First-principles data

We ran ωB97M-V//PBE0-D3(BJ) on the gas-phase reaction SiCl2 → SiCl + Cl and found that its bond dissociation enthalpy at 298 K is 443.6 kJ/mol, its Gibbs energy of reaction at 298 K and 1 bar is 408 kJ/mol, its Gibbs energy of reaction at 500 K and 1 bar is 383 kJ/mol and its Gibbs energy of reaction at 700 K and 1 bar is 358 kJ/mol. We ran ωB97M(2)//PBE0-D3(BJ) on the gas-phase reaction La(OiPr)3 → La(OiPr)2 + OiPr (remark: not checked against measurements) and found that its bond dissociation enthalpy at 298 K is 448.8 kJ/mol. We ran CCSD(T)//PBE0-D3(BJ) on the gas-phase reaction Ru(C6H6)(C4H6) → Ru(C6H6) + butadiene (C4H6: butadiene) (remark: not checked against measurements) and found that its bond dissociation enthalpy at 298 K is 369.5 kJ/mol. When the gas-phase reaction CrO2(NEt2)2 → CrO2(NEt2) + NEt2 is calculated with ωB97M(2)//PBE0-D3(BJ) (remark: not checked against measurements; far from the other functionals), the bond dissociation enthalpy at 298 K is 289.4 kJ/mol.